SCAN predicts that CuAu-ordered GaAs0.5P0.5 has an enthalpy of mixing ΔH_mix from the F-43m end members GaP and GaAs of 8.628 meV per atom.